Simulation summary

According to r2SCAN+U with spin-orbit coupling, tetragonal Sr2CrOsO6 [P4/nnc, tetragonal] has a spin canting angle of 1.99 degrees and a canting-induced net magnetic moment per magnetic atom of 0.084 μB.
According to r2SCAN+U with spin-orbit coupling, orthorhombic LaCrO3 [Pnma, orthorhombic] has a spin canting angle of 0.78 degrees and a canting-induced net magnetic moment per magnetic atom of 0.037 μB.
According to r2SCAN+U with spin-orbit coupling, rhombohedral MnHfO3 [R3c, rhombohedral] has a spin canting angle of 0.18 degrees and a canting-induced net magnetic moment per magnetic atom of 0.014 μB.
At the r2SCAN+U with spin-orbit coupling level, monoclinic SrLaCrTcO6 [P2_1, monoclinic] shows a spin canting angle of 0.83 degrees and a canting-induced net magnetic moment per magnetic atom of 0.041 μB.
According to r2SCAN+U with spin-orbit coupling, orthorhombic MnTeO3 [Pnma, orthorhombic] has a spin canting angle of 0.70 degrees and a canting-induced net magnetic moment per magnetic atom of 0.059 μB.
At the r2SCAN+U with spin-orbit coupling level, tetragonal Mn4Al2B4PoO12 [I-42m, tetragonal] shows a spin canting angle of 0.00 degrees and a canting-induced net magnetic moment per magnetic atom of 0.221 μB.